Simulation summary

When Gd₂In₅ (Cmmm) is calculated with r2SCAN, the bulk elastic modulus is 59 GPa.
When Sb₄SiTe₇ (P3̄m1) is calculated with r²SCAN+D4, the bulk elastic modulus is 30 GPa.
We ran r2SCAN on Lu₂Hf₂O₇ (C2/m) and found that its bulk elastic modulus is 119 GPa.
When Li₂Ta₃N₅ (C2/m) is calculated with r2SCAN, the bulk elastic modulus is 250 GPa.
We ran r2SCAN on Mg₂ScO₃ (Immm) and found that its bulk elastic modulus is 163 GPa.
We ran r²SCAN+rVV10 on LaBi₂O₄I (P4/mmm) and found that its bulk elastic modulus is 71 GPa.
When Hf₃ZnSi₃ (C2/m) is calculated with r2SCAN, the bulk elastic modulus is 151 GPa.
We ran r²SCAN+U on NaGaVO₄ (P2/c) and found that its bulk elastic modulus is 86 GPa.
We ran r2SCAN on CaPd₂Au₄ (I4/mmm) and found that its bulk elastic modulus is 125 GPa.
We ran r2SCAN on Cd₄BeS₅ (I4̄) and found that its bulk elastic modulus is 66 GPa.
We ran r2SCAN on Cu₃SiS₄ (Pmn2₁) and found that its bulk elastic modulus is 89 GPa.
We ran r2SCAN on Zr₃WN₆ (Cmc2₁) and found that its bulk elastic modulus is 188 GPa.
We ran r²SCAN+rVV10 on KScS₂ (R3̄m) and found that its bulk elastic modulus is 56 GPa.
When VCo₄Be₃ (R3̄m) is calculated with r2SCAN, the bulk elastic modulus is 202 GPa.
We ran r2SCAN on LaHf₂Ir₂ (I4/mmm) and found that its bulk elastic modulus is 138 GPa.
When LaZr₄N₅ (I4/m) is calculated with r2SCAN, the bulk elastic modulus is 220 GPa.